Calculated properties

PtIn2/4H-SiC(000-1) by r2SCAN -> interface energy 1.71 J/m²
Ni2Ge/CdZnTe2(001) by r2SCAN -> interface energy 1.10 J/m²
Ni on 3C-SiC(110) by r2SCAN -> interface energy 1.66 J/m²
Ti5Si3/InP(110) by r2SCAN -> interface energy 0.36 J/m²